crystal	symmetry	case	functional	remark	total magnetic moment per cell [μ_B]	largest atomic spin magnetic moment [μ_B]
Ga$_2$InScO$_6$	R3	$\mathrm{Pb_{In}}$, 1/4 substitution	r2SCAN	-	1	0.210
ScGaAl2N4	Pm	Si substituting for Al (site 2 of 2), 1 in 8	LDA	-	0.926	0.337
ordered W$_{0.5}$Mo$_{0.5}$SeS	P3m1	$\mathrm{Bi_{S}}$ (site 2 of 4), 1/12 substitution	r2SCAN	doubtful: the moment doesn't fit the electron count, so bands are partly filled on this k-mesh	0.859	0.126
ordered Ga$_{0.5}$Al$_{1.5}$O$_3$	R3	$\mathrm{Ge_{Ga}}$, 1/4 substitution	PBE	-	0.999	0.331